Crystal & Symmetry & Case & Functional & Remark & Result \\
\hline
amorphous In-Ga-Zn-O (In:Ga:Zn = 1:1:4) & - & Zn atom (bonded to 4 O; 3.39 Å from the defect) at interstitial H (charge +1; as a hydroxyl; nearest metals Zn at 2.3 Å, Zn at 2.4 Å, Zn at 2.5 Å, Zn at 2.6 Å and In at 2.7 Å) & HSE06 on r²SCAN geometries & such values missed their lab check; a learned potential made the glass & C_Q(⁶⁷Zn) 19.7 MHz \\
H-terminated Ge(100)-(2×1), one H per surface dimer atom & - & reaction Ge-H* + Ge2H6 → Ge-GeH3* + GeH4, 1.28 nm² cell & r²SCAN+rVV10 & this method missed its lab check on barriers; a lower path may exist & transition-state energy relative to the adsorbed state 2.21 eV; ΔETS (vs. separated reactants) 1.83 eV \\
amorphous In-Ga-Zn-O (In:Ga:Zn = 1:3:6) & - & Zn atom (neighbours O at 1.97, 2.00, 2.03 and 2.08 Å; nearest metal Ga at 3.02 Å; 4.73 Å from the defect) at an O vacancy (charge +1; the missing O was bonded to 1 Ga and 3 Zn; nearest metals Zn at 1.7 Å, Zn at 1.9 Å, Zn at 2.2 Å, Zn at 2.9 Å and Ga at 2.9 Å) & r²SCAN & a learned potential made the glass; this form is never the stable one in HSE06 & s-orbital spin population in the atom's PAW sphere 0.002 electrons; p contribution to the atom's net spin in its projector augmented-wave (PAW) sphere 0.001 electrons; atomic d spin population ρd within the PAW radius 0.001 electrons \\
Cl substituting for O in a TiN(001)/monoclinic ZrO2(010)/TiN(001) stack carrying 5.5 extra O atoms per nm² & - & 10.4 Å from the electrode's outer plane at interface 1, in the monoclinic ZrO2, at a site bonded to 3 Zr, 9.2×10¹³ per cm² & HSE & one site in one model; not checked against measurements & formation energy with EF at the electrode Fermi level, relative to Cl2 and O2 molecules 4.45 eV \\
CHCHCCHC* + O* -> CCHCCHC* + OH* on Ni (111) & - & - & RPBE//rev-vdW-DF2 & not checked against measurements & reaction energy E_rxn, non-interacting separate adsorbates 0.38 eV \\
amorphous Al2O3 bearing 7.2 fluorine atoms per square nanometer & - & Ga atom (in C2H6Ga; bonded to 2 C, and to F of the surface) of reacted GaMe3 (split into C2H6Ga (on F) and CH3 (on Al)), coverage 0.90 per nm² & PBEsol ΔSCF on r²SCAN+rVV10 geometries & not checked against measurements; one small patch, and a learned potential made the glass; the surface is metastable, as it has a lower form; other products may be lower & shift in gallium 2p3/2 core-electron binding energy (ΔCEBE) from Ga bonded to 3 C in the free Ga(CH₃)₃ molecule 2.23 eV \\
bare Cu(111) & - & C atom (bonded to 3 H and C; one of 2 alike) of intact adsorbed iPrOH, coverage 1.14 per nm² & PBEsol ΔSCF on r²SCAN+rVV10 geometries & the hole is probably overscreened in this small cell & C 1s BE (vs. EF, one-point calibration to experiment) 284.78 eV \\
IGZO (InGaZnO4) & P2/m & N incorporated on the O sublattice neighboring the O vacancy, with its cations ordered, in its lowest form at each charge & r²SCAN & its two charges lie on unlike sites or axes; one charge would lose its carrier to a band; not checked against measurements & (1+/1-) CTL above the VBM 1.90 eV; pressure coefficient of the (+1/-1) charge transition level with respect to the valence band edge -24 meV/GPa; pressure coefficient of the depth of the (+1/-1) charge transition level below the conduction band edge 44 meV/GPa \\
dissociative electron attachment to gas-phase SnBrI2 yielding SnI2⁻ + Br & - & - & CCSD(T)//ωB97X-D3(BJ) & not checked against measurements & Eth (thermochemical, 0 K) -0.37 eV \\
B-tantala & C2/c & Pb incorporated on the Ta sublattice & r²SCAN & - & dNN(Pb–O) at q = -3 2.23 Å; off-center displacement of Pb (charge state -3) 0.18 Å \\
(Zn, Ta) co-doped anatase TiO2 (2 Zn_Ti + 4 Ta_Ti in 12 f.u.) & - & lowest arrangement found, stress-free, space group P-1, the ideal anatase cell's axes a ≤ b & DFT-LDA & the same calculation in r2SCAN+rVV10 missed its lab check & soft-mode frequency (E ∥ a) 243 cm-1; soft-mode frequency ωs in the b direction 238 cm-1; soft phonon frequency for polarization along c 213 cm-1; relative contribution of the soft mode to the lattice dielectric constant along a 0.46; fraction of the b-axis ionic permittivity due to the soft mode 0.42; fraction of the c-axis ionic permittivity due to the soft mode 0.12 \\
formation of Al(CH3CH(CH2)CH3)F* and F* from Al(CH3CH(CH2)CH3)F2* on the RuAl(100) surface terminated by aluminum & - & - & rev-vdW-DF2 & this method puts whole depositions too far uphill & reaction energy E_rxn, non-interacting separate adsorbates 0.84 eV \\